ScGa3C3 in P-6m2 was studied in DFT (r2SCAN), where its density of states within about 0.2 eV of the Fermi energy equals 0.547 states/eV per atom.

Ti2CuAl in Cmmm was studied in DFT (PBE), where its density of states within about 0.2 eV of the Fermi energy equals 1.050 states/eV per atom and its average Fermi velocity equals 2.981 10⁵ m/s.

B2 TiRu in Pm-3m was studied in DFT (LDA), where its density of states within about 0.2 eV of the Fermi energy equals 0.278 states/eV per atom and its average Fermi velocity equals 6.370 10⁵ m/s.

VZn3 in Pm-3m (-4.5% biaxial strain in the (001) plane) was studied in DFT (LDA), where its density of states within about 0.2 eV of the Fermi energy equals 0.447 states/eV per atom, its average Fermi velocity equals 3.823 10⁵ m/s, its E_strained − E_unstrained equals 45.33 meV per atom and its mean in-plane stress (negative in compression) equals -13.72 GPa.

Mg3AsBi in Cmme was studied in r2SCAN+D3(BJ), where its density of states within about 0.2 eV of the Fermi energy equals 0.235 states/eV per atom.

Within optB88-vdW, a two-dimensional crystal of niobium diselenide is found to have a density of states within about 0.2 eV of the Fermi energy of 0.953 states/eV per atom.

Ni2In3 in P-3m1 (+2% biaxial strain in the (0001) plane, other dimensions held) was studied in DFT (LDA), where its density of states within about 0.2 eV of the Fermi energy equals 0.355 states/eV per atom and its mean in-plane stress (negative in compression) equals 4.974 GPa.

In experiments on Fe0.5Co0.5 (B2, Pm-3m), the ordered moment is 3 μB (for Fe, ordered alloy, approximate value, polarised neutron diffraction). CoFe in R-3m was studied in DFT (PBE), where its density of states within about 0.2 eV of the Fermi energy equals 1.084 states/eV per atom, its average Fermi velocity equals 2.946 10⁵ m/s, its degree of spin polarisation around E_F equals -55.01 % and its largest local spin magnetic moment μ_spin equals 2.447 μB.

RuMo2Al in Fm-3m was studied in DFT (r2SCAN), where its density of states within about 0.2 eV of the Fermi energy equals 1.208 states/eV per atom and its average Fermi velocity equals 3.467 10⁵ m/s.

Within DFT (r2SCAN), AgY2Ge2 in P4/mbm is found to have a density of states within about 0.2 eV of the Fermi energy of 0.463 states/eV per atom.

Fe2MnPd3Ni2 in Amm2 was studied in DFT (PBE) (remark: not the ground state), where its density of states within about 0.2 eV of the Fermi energy equals 0.912 states/eV per atom, its degree of spin polarisation around E_F equals -64.91 % and its largest local spin magnetic moment μ_spin equals 3.491 μB.

Within vdW-DF-cx, ThAs2 in P4/nmm is found to have a density of states within about 0.2 eV of the Fermi energy of 0.374 states/eV per atom.

MgPtO2 in R-3m was studied in DFT (PBEsol), where its density of states within about 0.2 eV of the Fermi energy equals 0.913 states/eV per atom and its average Fermi velocity equals 2.631 10⁵ m/s.

Ti2P4S in P-6m2 was studied in DFT (PBEsol), where its density of states within about 0.2 eV of the Fermi energy equals 0.680 states/eV per atom.

fluorite-type PtGa2 in Fm-3m was studied in WC, where its density of states within about 0.2 eV of the Fermi energy equals 0.387 states/eV per atom and its average Fermi velocity equals 10.40 10⁵ m/s.

Within WC, HfNbMo2C2 in P3m1 is found to have a density of states within about 0.2 eV of the Fermi energy of 0.447 states/eV per atom.